DFT (PBE) predicts that Mn2RuCo (space group Pmmm, orthorhombic) has an electronic density of states near the Fermi level (within about 0.2 eV) of 1.566 states/eV per atom, a mean carrier speed at the Fermi energy of 2.527 10⁵ m/s, a DOS spin polarization near E_F of 15.83 % and a maximum local spin moment of 2.141 μ_B.